First-principles data

formula & symmetry & case & lab value & functional & result \\
\hline
orthorhombic Pt1 Rh5 Ta1 Ti1 & Pmm2, no. 25 & on the lattice of TiTaCo5Pt & - & DFT-r2SCAN & density of states within about 0.2 eV of the Fermi energy 0.400 states/eV per atom; VRH shear modulus G 264.4 GPa; isotropic Young's modulus in the Voigt–Reuss–Hill (VRH) scheme 688.1 GPa; νH 0.301; longitudinal sound speed in the polycrystalline material 7.589 km/s; polycrystalline shear wave velocity 4.045 km/s \\
tetragonal In1 Ir2 Mo1 & P4/mmm, no. 123 & - & - & optB88-vdW & density of states within about 0.2 eV of the Fermi energy 0.492 states/eV per atom; average Fermi velocity 6.228 10⁵ m/s \\
trigonal C6 Si3 Ti2 V1 & P3m1, no. 156 & at 4 GPa & - & DFT-HSE06 & theoretical VBM–CBM gap 0.0 eV \\
MgLi5Mn3Ni3 & Imm2 & - & - & DFT-r2SCAN & density of states within about 0.4 eV of the Fermi energy 0.471 states/eV per atom; spin polarization P close to the Fermi level -41.62 %; maximum spin magnetic moment on a single atom 4.057 Bohr magnetons \\
tetragonal Mg2 Pt9 Ru1 & P4/mmm, no. 123 & - & - & DFT-r2SCAN & ΔHf -0.4 eV atom⁻¹ \\
tetragonal Ge1 O4 Ti1 & I-4m2, no. 119 & - & - & DFT-HSE06 & median optical transition energy 8.743 eV \\
cubic Hf1 O2 & Fm-3m, no. 225 & on the lattice of NpO2 & unstrained Hf1 O2 (phase not stated): band gap = 5.68 eV (approximate value) & HSEsol & theoretical VBM–CBM gap 4.8 eV \\
Ba2ZnF6 & I4/mmm & - & - & DFT-HSE06 & length of lattice vector a 4.137 Å; cell parameter along the c axis 16.21 Å; mass density 5.434 g/cc; mean nearest-neighbour (NN) spacing 2.270 Å; shortest bond length from Zn to its first coordination sphere 1.959 Å; longest Zn–X distance (X = first-shell neighbor) 2.069 Å \\
orthorhombic Mg3 O8 P2 & Cmce, no. 64 & +2% biaxial strain in the (001) plane, other dimensions held & - & DFT-r2SCAN & effective mass of electrons 0.44 m_e \\
orthorhombic In4 Mg1 O8 Zn1 & Amm2, no. 38 & - & - & MACE-MPA-0+D3(BJ) (machine-learned potential) & lowest zone-centre optic mode frequency (negative when imaginary) -62.60 cm^-1 \\
Tl2LiMnH6 & P-3m1 & - & - & DFT-HSE06 & maximum spin magnetic moment on a single atom 1.741 Bohr magnetons \\
HfZrSe10 & Amm2 & -1.2% biaxial strain in the (001) plane & - & rVV10 & E_strained − E_unstrained 2.836 meV/atom; average in-plane stress (σxx + σyy)/2 (tensile > 0) -1.433 GPa \\